Computed values

When Se replacing Sc in thortveitite (Sc2Si2O7) (#12) (on 1 of 8 sublattice sites) is calculated with GGA-PBEsol, the total spin moment ms of the cell is 1 Bohr magnetons and the largest single-site spin moment (m_max) is 0.289 Bohr magnetons.
We ran HSE on C replacing O in double perovskite MgLa2GeO6 (with 8.33% carbon) and found that its calculated largest Eg near the Fermi energy is 1.710 eV, its calculated energy gap between occupied and unoccupied states is 1.710 eV, its total spin moment ms of the cell is 2 Bohr magnetons and its largest single-site spin moment (m_max) is 1.038 Bohr magnetons.